Crystal & Space group & Case & Theory & Remark & Result \\
\hline
GaS & P63/mmc & started as NiAs type & PBEsol+D3(BJ)+SOC & - & density of states within about 0.2 eV of the Fermi energy 0.299 states/eV per atom; ⟨vF⟩ 7.559 10⁵ m/s \\
TiMo3CN3 & P3m1 & +1.12% shear strain between [1-100] and [0001] & LDA & - & density of states within about 0.2 eV of the Fermi energy 0.303 states/eV per atom; strain energy Es 1.013 meV/atom; shear stress component 2.940 GPa \\
NbVSe4 & Cmmm & - & PBE & not the ground state & density of states within about 0.2 eV of the Fermi energy 0.779 states/eV per atom; spin polarization ratio near the Fermi energy 47.64 %; largest local spin magnetic moment μ_spin 1.362 μ_B \\
PtCuAl4 & P4/mmm & - & WC & - & density of states within about 0.2 eV of the Fermi energy 0.368 states/eV per atom \\
Mo & Fm-3m & - & r2SCAN & - & density of states within about 0.2 eV of the Fermi energy 1.205 states/eV per atom; ⟨vF⟩ 5.492 10⁵ m/s; energy relative to the body-centred cubic (bcc) structure 473.4 meV/atom \\
orthorhombic V₂SeS & Imm2, orthorhombic & - & LDA & - & density of states within about 0.2 eV of the Fermi energy 0.828 states/eV per atom; ⟨vF⟩ 3.075 10⁵ m/s \\
TaMoCo6 & P-6m2 & -0.75% biaxial strain in the (0001) plane & PBEsol & - & density of states within about 0.2 eV of the Fermi energy 0.954 states/eV per atom; strain energy Es 2.349 meV/atom; avg. in-plane stress (+ = tension) -4.520 GPa \\
ZrTiSi2 & Pmn21 & +0.5% biaxial strain in the (001) plane & PBE & - & density of states within about 0.2 eV of the Fermi energy 0.301 states/eV per atom; strain energy Es 0.693 meV/atom; avg. in-plane stress (+ = tension) 1.506 GPa \\
cubic CaVO3 & Pm-3m & at 12 GPa & r2SCAN & - & density of states within about 0.2 eV of the Fermi energy 0.304 states/eV per atom; spin polarization ratio near the Fermi energy 40.08 % \\
hexagonal MnPtGa & P63/mmc & - & r2SCAN & - & density of states within about 0.2 eV of the Fermi energy 0.304 states/eV per atom; spin polarization ratio near the Fermi energy -0.27 %; largest local spin magnetic moment μ_spin 4.004 μ_B \\
AlB2-type MgB2 & P6/mmm & - & TPSS & - & density of states within about 0.2 eV of the Fermi energy 0.232 states/eV per atom; ⟨vF⟩ 8.239 10⁵ m/s \\
trigonal ScGe₂InTe₅ & P3m1, trigonal & pressurized to 2 GPa & PBE & - & density of states within about 0.2 eV of the Fermi energy 0.417 states/eV per atom \\
tetragonal Ba₂FeMoSe₆ & I4/m, tetragonal & pressurized to 6 GPa & LDA & doubtful & density of states within about 0.2 eV of the Fermi energy 0.627 states/eV per atom; spin polarization ratio near the Fermi energy -54.19 %; largest local spin magnetic moment μ_spin 2.154 μ_B \\
hexagonal Ta₂TiN₃ & P-6m2, hexagonal & pressurized to 4 GPa & LDA & - & density of states within about 0.2 eV of the Fermi energy 0.407 states/eV per atom \\
tetragonal Ta₄NbC₅ & I4/mmm, tetragonal & +3.6% shear deformation between [001] and [110] & PBE & - & density of states within about 0.2 eV of the Fermi energy 0.325 states/eV per atom; strain energy Es 8.112 meV/atom; shear stress component 6.367 GPa \\
trigonal NbS₂ & P-3m1, trigonal & under biaxial strain of +2% in the (0001) plane & PBE+D3(BJ) & - & density of states within about 0.2 eV of the Fermi energy 0.625 states/eV per atom; ⟨vF⟩ 4.343 10⁵ m/s; strain energy Es 8.459 meV/atom; avg. in-plane stress (+ = tension) 3.666 GPa \\
tetragonal KIn₂CSb & P4mm, tetragonal & +3% (001) biaxial strain, out-of-plane dimension fixed & r2SCAN & - & density of states within about 0.2 eV of the Fermi energy 0.321 states/eV per atom; avg. in-plane stress (+ = tension) 2.425 GPa \\
tetragonal SnCdSe₂ & P4/mmm, tetragonal & uniaxial strain ε = +1.2% along [001] & PBE & - & density of states within about 0.2 eV of the Fermi energy 0.203 states/eV per atom; strain energy Es 1.098 meV/atom; uniaxial stress (+ tensile, − compressive) 1.120 GPa \\
trigonal CdSnSeTe & P3m1, trigonal & constrained to the CdZnSeTe lattice & r2SCAN & - & density of states within about 0.2 eV of the Fermi energy 0.161 states/eV per atom; ⟨vF⟩ 4.775 10⁵ m/s \\
cubic perovskite BaRuO₃ & - & pressurized to 6 GPa & r2SCAN & - & density of states within about 0.2 eV of the Fermi energy 0.252 states/eV per atom; spin polarization ratio near the Fermi energy -52.89 %; largest local spin magnetic moment μ_spin 1.202 μ_B \\
B2 RhIn & - & - & vdW-DF-C09 & - & density of states within about 0.2 eV of the Fermi energy 0.566 states/eV per atom \\
monoclinic TiNb₄CN₄ & C2/m, monoclinic & uniaxial strain ε = +3% along [100] & LDA & - & density of states within about 0.2 eV of the Fermi energy 0.426 states/eV per atom; strain energy Es 9.878 meV/atom; uniaxial stress (+ tensile, − compressive) 10.07 GPa \\
rhombohedral Ta₃W₂C₅ & R-3m, rhombohedral & +5.4% shear deformation between [1-100] and [11-20] & LDA & - & density of states within about 0.2 eV of the Fermi energy 0.338 states/eV per atom \\
trigonal NbMoS₂Se₂ & P3m1, trigonal & - & PBE+D3(BJ) & - & density of states within about 0.2 eV of the Fermi energy 0.471 states/eV per atom \\